Simulation summary

1. CF adsorbed on Si(111), with one H on each top Si atom, coverage 0.87 per nm², reacted: CHF (with H from the surface, on Si): HSE06-D3//r²SCAN+rVV10 (remark: not checked against measurements) reaction energy for chemisorption from the gas, with reaction at the surface (negative = exothermic) -3.38 eV
2. trisilylamine adsorbed on bare GaN(10-10), coverage 1.01 per nm², reacted: split into Si3NH7 (on N) and 2 × H (on Ga), 2 Si-H bonds opened: HSE06-D3//r²SCAN+rVV10 (remark: not checked against measurements; other products may be lower) reaction energy for chemisorption from the gas, with reaction at the surface (negative = exothermic) -5.61 eV
3. MeOH adsorbed on bare anatase TiO2(001), coverage 0.78 per nm², reacted: split into CH3O (on Ti) and H (on O), 1 O-H bond opened: ωB97M-V//r²SCAN+rVV10 (remark: the real surface's reconstruction is left out; the surface is metastable, as it has a lower form; other products may be lower) reaction energy for chemisorption from the gas, with reaction at the surface (negative = exothermic) -2.24 eV
4. SiMe2Cl2 adsorbed on bare monoclinic ZrO2(-111), coverage 0.75 per nm², reacted: split into SiC2H6Cl (on O and Zr) and Cl (on Zr), 1 Si-Cl bond opened: ωB97M-V//r²SCAN+rVV10 (remark: not checked against measurements; other products may be lower) reaction energy for chemisorption from the gas, with reaction at the surface (negative = exothermic) -2.99 eV
5. acetylacetone (enol) adsorbed on bare amorphous Al2O3, coverage 0.90 per nm², reacted: split into C5H7O2 (on Al) and H (on O), 1 O-H bond opened: r²SCAN+rVV10 (remark: not checked against measurements; one small patch, and a learned potential made the glass; other products may be lower) reaction energy for chemisorption from the gas, with reaction at the surface (negative = exothermic) -3.03 eV
6. NF3 adsorbed on hydroxylated monoclinic HfO2(001), with 7.6 bridging OH per nm², coverage 0.95 per nm², reacted: split into NO (with O from the surface, on O) and 3 × F (on Hf), 3 F-N bonds opened: RPBE-D3//r²SCAN+rVV10 (remark: not checked against measurements; other products may be lower) reaction energy for chemisorption from the gas, with reaction at the surface (negative = exothermic) -5.00 eV
7. HfCp(NMe2)3 adsorbed on bare β-Si3N4(0001), coverage 0.67 per nm², reacted: split into HfC11H22N3 (on N and Si) and H (on N), 1 C-H bond opened: r²SCAN+rVV10 (remark: not checked against measurements; the surface is metastable, as it has a lower form; other products may be lower) reaction energy for chemisorption from the gas, with reaction at the surface (negative = exothermic) -6.26 eV
8. ClF<sub>3</sub> adsorbed on the clean GaAs(110) surface, coverage 0.74 per nm², reacted: split into Cl (on As), F (on As) and 2 × F (on Ga), 3 Cl-F bonds opened: ωB97M-V//r²SCAN+rVV10 (remark: the same calculation in r2SCAN+rVV10 missed its lab check) reaction energy for chemisorption from the gas, with reaction at the surface (negative = exothermic) -9.01 eV